DFT results

We ran GGA-PBEsol on Sn(Ru) in LaO₆RuSc₂ (R3) (sublattice concentration 1/4) and found that its theoretical max. energy gap near EF is 1.241 eV and its theoretical energy separation between the highest filled and lowest empty states is 0.000 eV.
We ran HSE06@PBE on a two-dimensional (2D) nanosheet of SSeSn and found that its theoretical max. energy gap near EF is 1.510 eV and its theoretical energy separation between the highest filled and lowest empty states is 1.510 eV.
When Ge₂Si (Cm) is calculated with GFN1-xTB (tight binding), the theoretical max. energy gap near EF is 0.303 eV and the theoretical energy separation between the highest filled and lowest empty states is 0.303 eV.
We ran GGA-PBEsol on ordered SnS₁.₅Se₀.₅ (Imm2) and found that its theoretical max. energy gap near EF is 0.681 eV and its theoretical energy separation between the highest filled and lowest empty states is 0.681 eV.